First-principles data

A (010) slab of LuNi (thickness of about 8 Å, with substitution of the outermost Lu by La) was studied in r2SCAN, where its work function φ equals 2.75 eV.
Within PBEsol, Pb substituting for Ga (site 2 of 2) in MnGa2O4 (I-4) (1 in 10) is found to have a ΔE_sub of 2.77 eV.
Within optPBE-vdW, a neutral aluminum self-interstitial (Al(i)) in Ga2AlAs3 (Cc) (48-atom cell, μi = μi(pure element)) (remark: doubtful: it includes the strain energy of another functional's geometry) is found to have a defect formation energy of 3.01 eV.
Within PBEsol, neutral aluminum on the germanium site (Al(Ge)) in Co2Al2Ge (P-3m1) (30 atoms per supercell) is found to have an average nearest-neighbor outward relaxation at the defect site of 0.029 Å and a maximum change in position of a host atom of 0.043 Å.
Within r2SCAN0, Cd2Hg2SeTe3 (Pmm2) is found to have a calculated max. energy gap near EF of 1.495 eV and a calculated energy separation between the highest filled and lowest empty states of 1.495 eV.
Within HSE06, an indium substitutional on germanium (In(Ge)) in Hf3Zr2Ge3 (P6_3/mcm) (site fraction 1/12) is found to have a ΔE_sub of 1.70 eV.
Within r2SCAN, a neutral phosphorus monovacancy (V(P)) in InGaPSb (I2_12_12_1) (32 atoms per supercell) is found to have a calculated max. energy gap near EF of 0.414 eV and a calculated energy separation between the highest filled and lowest empty states of 0.000 eV.
Within HSE06+D3(BJ), a neutral niobium monovacancy (V(Nb)) in NbW3S6Se2 (P3m1) (48-atom cell, μi = μi(pure element)) (remark: doubtful: it includes the strain energy of another functional's geometry) is found to have a defect formation energy of 6.64 eV.
The (100) surface of CaCo2Sn2 (I4/mmm) (4.2 Å film) was studied in r2SCAN, where its average DOS within approximately ±0.2 eV of the Fermi level equals 0.723 states/eV per atom, its spin polarization near the Fermi level equals -15.40 % and its max. atomic spin moment ms equals 1.808 μB.
Within PBEsol, Sc3RuGa2Al3 (P-62m) is found to have a lowest ω_opt(Γ) (< 0 if imaginary) of 134.5 cm⁻¹.
YSc4Ir5 (P4/mmm) was studied in HSE06, where its calculated energy separation between the highest filled and lowest empty states equals 0.000 eV.
Within mBEEF, a neutral Sc vacancy (next to 7 Al, 1 In and 6 Sc) in Sc6InAl5 (Immm) (24-atom cell, from the pure elements) (remark: doubtful: it includes the strain energy of another functional's geometry) is found to have a defect formation energy of 0.92 eV.